Simulation summary

According to HSE12s, NaCuHgSiS4 (I-4) has a computed bandgap energy of 2.03 eV.
At the PBEsol0 level, In2Al5Sb6As (R3m) shows a computed bandgap energy of 1.28 eV.
At the r2SCAN meta-GGA level, MnRhCoAl (P4_2/mmc) shows a computed bandgap energy of 0.00 eV.
According to WC, ZnPb4Te2Se3 (Cm) has a computed bandgap energy of 0.55 eV.
According to DD-RSH-CAM, NaBrF2 (R-3m) (-1.2% biaxial strain in the (0001) plane) has a computed bandgap energy of 5.93 eV.
At the DD-RSH-CAM level, C2H6N4Se2 (P21/c) (+0.5% biaxial strain in the (001) plane) shows a computed bandgap energy of 3.04 eV.
According to HSE06 hybrid DFT, ZnPtF6 (P-31c) has a computed bandgap energy of 4.34 eV.
At the GW (G0W0@PBEsol) level, Ga2Si2O7 (C2/m) shows a computed bandgap energy of 6.03 eV.